Q: What does r2SCAN give for Au on Si's site in zinc-blende SiGe [F-43m] (an ordered alloy, net spin 0 μB at charge -1 and 1 μB at charge -2) (remark: the spin is unsure; the same atoms are lower as another defect; one charge would lose its carrier to a band; such values missed their lab check)?
A: The emission FWHM at 0 K for hole capture in charge state -2 is 0.07 eV.